Calculated properties

Task: estimate the MACE-MPA-0 (machine-learned potential) result for AgAlGeO4 [I-4] (ordering with I-4 symmetry, 100% of pairs unlike).
Answer: volume 15 A^3/atom

Task: estimate the WC result for Pd6CdSb [P4/mmm] (remark: doubtful: it includes the strain energy of another functional's geometry).
Answer: E_form -0.3 eV/atom

Task: estimate the DFT (PBEsol) result for Ag6SbPS6 [R3].
Answer: volume 21 A^3/atom

Q: What does TASK give for Sr3Pb5O8 [I4mm] (in the unit cell of Ba3Pb5O8)?
A: The CBM effective mass is 0.86 m_e.

Task: estimate the TASK result for Ge2TeS3 [C2] (+0.5% uniaxial strain along [010]) (remark: doubtful).
Answer: harmonic average of the effective mass of holes over crystal directions 1.505 m_e

Task: estimate the DFT (PBEsol) result for W3Si2 [P4/mbm] (in the unit cell of Nb3Si2).
Answer: incompressibility 168 GPa

Q: What does BLYP give for Sr2SnSb2 [Immm]?
A: The near-Fermi-level density of states (DOS, window half-width ≈ 0.2 eV) is 0.358 states/eV per atom.

Task: estimate the v2-sregTM result for NbMoC2 [P-6m2].
Answer: calculated band gap 0.0 eV

Task: estimate the DFT (PBEsol) result for BaMgZnGa2 [I-4m2].
Answer: calculated band gap 0.0 eV

Task: estimate the MACE-MPA-0 (machine-learned potential) result for CdHgS2 [P4/mmm].
Answer: volume 21 A^3/atom

Q: What does DFT (r2SCAN) give for Au9InSn2 [P-6m2] ((0001) plane strained biaxially by +1.5%) (remark: doubtful)?
A: The strain-induced change in total energy is 1.287 meV/atom.

Q: What does rVV10 give for MnCoCd2 [P4/mmm]?
A: The incompressibility is 94 GPa.

Q: What does hybrid DFT (HSE06) give for In2Si2O7 [P21/c]?
A: The calculated band gap is 4.6 eV.

Q: What does DFT (PBEsol) give for ZrCo5 [Cmmm]?
A: The magnetic moment per atom is 0.9 μB per atom.

Q: What does DFT (r2SCAN) give for Mg2Cd8S6TeSe3 [Pm] (under 2 GPa pressure)?
A: The CBM effective mass is 0.16 m_e.

Task: estimate the GW (G0W0 from PBEsol) result for C4H4O2 [P21] (+1% biaxial strain in the (001) plane).
Answer: calculated smallest direct gap 6.867 eV

Q: What does OFR2 give for NaCl-type GaAs (in the unit cell of GaP)?
A: The near-Fermi-level density of states (DOS, window half-width ≈ 0.2 eV) is 0.480 states/eV per atom and the average band velocity magnitude at EF is 9.674 10⁵ m/s.

Task: estimate the PET-OMat-S (machine-learned potential) result for Ca2Fe2Ge2C [C2/m].
Answer: volume 17 A^3/atom

Q: What does PET-OMat-S (machine-learned potential) give for Co2HfSi2 [I4/mmm] (under uniaxial strain of +3% in the [110] direction)?
A: The volume is 14 A^3/atom.

Q: What does MACE-MPA-0 (machine-learned potential) give for NbMo4 [C2/m]?
A: The volume is 16 A^3/atom.

Task: estimate the MACE-MPA-0 (machine-learned potential) result for KAu3S2 [R-3m].
Answer: incompressibility 47 GPa

Task: estimate the DFT (PBEsol) result for BaSc2Al2O7 [P63/m] (under 4.5 GPa pressure) (remark: doubtful).
Answer: CBM effective mass 1.84 m_e

Task: estimate the DFT (PBEsol) result for VCrO2 [R-3m] (ferromagnetic alignment).
Answer: maximum atom-resolved spin moment 2.472 μB, near-Fermi-level density of states (DOS, window half-width ≈ 0.4 eV) 0.839 states/eV per atom and spin polarisation of the electronic states near the Fermi level 18.96 %

Q: What does DFT (LDA) give for VPbO2 [R-3m] (tetrahedral magnetic structure)?
A: The magnetic moment per atom is 0.0 μB per atom.